| compound | symmetry | method | calculated minimum direct band gap [eV] |
|---|---|---|---|
| GeSiO₄ | Cmmm | HSE06 | 5.125 |